First-principles data

Crystal	Symmetry	System	Functional	Minimum La/Nd site-exchange energy [eV]
LaNdO2Te	I4mm	elements: La and Nd	HSE	0.00